Simulation summary

formula; space group; case; method; average DOS within approximately ±0.2 eV of the Fermi level [states/eV per atom]; spin polarization around the Fermi energy [%]; largest atomic spin magnetic moment [μB]
LaCoO3; Pnma; (100) surface, 8.0 Å film; r2SCAN; 0.226; -56.27; 2.202